First-principles data

tantalum solute at the Σ7 CSL symmetric tilt boundary (321)[$\bar{1}$11] in fcc rhodium (solute swapped for a Rh atom 1.4 Å from the plane of the boundary, one per 0.81 nm² of boundary area) was studied in DFT (r2SCAN) (remark: this method missed its lab check), where its energy of the segregated solute minus that of the solute on a substitutional site in bulk Rh equals 0.32 eV.